| formula | space group | case | theory | remark | result | measured |
|---|---|---|---|---|---|---|
| InSn | Pm-3m | germanium at the indium position (GeIn), 1 out of 16 | revPBE+D3(BJ) | doubtful: it includes the strain energy of another functional's geometry | substitution energy 0.24 eV | - |
| TiSnS4 | Imma | - | PET-OMAD-S (machine-learned potential) | - | shear modulus (Hill average) 26.38 GPa; Young's modulus (Hill average) 65.34 GPa; Poisson's ratio (Hill average) 0.238; longitudinal speed of sound in a polycrystal 4.452 km/s; transverse speed of sound in a polycrystal 2.609 km/s; elastic Debye temperature 311.9 K | - |
| NiAgAl2 | R-3m | (11-20) surface plane, 7.0 Å thick film | MACE-MPA-0 (machine-learned potential) | - | surface energy 1.09 J/m² | - |
| In6PAs5 | P1 | neutral In vacancy (site 6 of 6), 24-atom cell, from the pure elements | LDA | doubtful: it includes the strain energy of another functional's geometry | defect formation energy 3.78 eV | - |
| CoFe | R-3m | - | r²SCAN+rVV10 | doubtful | density of states within about 0.4 eV of the Fermi level 0.365 states/eV per atom; spin polarisation near the Fermi level -26.57 % | - |
| ordered HfTa0.5Nb0.5C2 | C2/m | yttrium at the hafnium position (YHf) (site 3 of 3), dopant: Y, 25% | r2SCAN | - | density of states within about 0.4 eV of the Fermi level 0.259 states/eV per atom | - |
| BiCuSeO | P4/nmm | neutral bismuth monovacancy (VBi), 32-atom supercell | PBE | - | calculated widest gap near the Fermi level 0.360 eV; calculated gap between filled and empty levels 0.000 eV | undoped BiCuSeO (ZrSiCuAs type, P4/nmm): band gap = 0.8 eV (indirect) |
| ordered Mg0.8Zn0.2O | C2/m | (100) surface plane, 4.3 Å thick film | MACE-MPA-0 (machine-learned potential) | - | surface energy 2.68 J/m² | - |
| anatase HfO2 | I41/amd | under -0.5% of biaxial strain in the (001) plane | PBEsol | - | lattice constant a 3.953 Å; lattice constant c 10.53 Å | - |
| WSSe | P-3m1 | 2D sheet, 1 monolayer | r2SCAN | doubtful | ionization potential 5.24 eV | - |
| ordered In0.5Ga0.5AlSe3 | R3 | - | PBE | - | bulk modulus 66 GPa | - |
| CoNiSi4 | R-3m | arsenic at the silicon position (AsSi) (4-fold site), 1 out of 16 | PBEsol | - | substitution energy 1.05 eV | - |
| SnPbSTe | R3m | - | PBE | - | energy of formation -0.40 eV per atom | - |
| Bi2InSbS2Te4 | - | sheet | PBEsol | doubtful | ionization potential 5.17 eV | - |
| RbKH2 | R-3m | (11-20) surface, 8.3 Å film | PBE | - | calculated smallest direct gap 2.375 eV | - |
| ordered Al0.75In0.25As0.25Sb0.75 | R3m | (11-20) surface plane, 4.3 Å thick film | HSEsol | - | electron affinity 3.26 eV | - |